PBE0-D3(BJ) gives gaseous InBr3(NH3) a In-Br distance (centre to ligand) of 2.472 Å, a In-N distance (centre to ligand) of 2.295 Å, an intrinsic atomic orbital charge on the central In of 0.80 e and a Bader charge on the central In of 1.50 e.